When H_i in a-InGaZnO4 (168-atom cell, configuration 1) is calculated with HSE06 + transition-state theory with r2SCAN prefactors (remark: a learned potential made the glass; the activation energy is too high, to judge by measurements), the log10 of the diffusion pre-exponential factor D0 in cm²/s, charge state +1, 100 to 400 °C is -0.4.
We ran r2SCAN + transition-state theory on oxygen vacancy (V_O) in amorphous indium gallium zinc oxide with In:Ga:Zn = 1:1:4 (156-atom cell, configuration 4) (remark: a learned potential made the glass; not checked against measurements; corrected for the glass's own relaxation) and found that its log10 of the diffusion pre-exponential factor D0 in cm²/s, charge state +2, 100 to 400 °C is -1.0.
We ran DD-PBE0 + transition-state theory with r2SCAN prefactors on H_i in a-In-Ga-O (In:Ga = 1:5) (180-atom cell, configuration 1) (remark: a learned potential made the glass; the activation energy is too high, to judge by measurements) and found that its log10 of the diffusion pre-exponential factor D0 in cm²/s, charge state +1, 100 to 400 °C is -1.5.
When interstitial H in amorphous In-Ga oxide (In:Ga = 1:2) (180-atom sample no. 5) is calculated with HSE06 (relaxed in HSE06) + transition-state theory with r2SCAN prefactors (remark: a learned potential made the glass; the activation energy is too high, to judge by measurements), the log10 of the diffusion pre-exponential factor D0 in cm²/s, charge state +1, 100 to 400 °C is -0.4.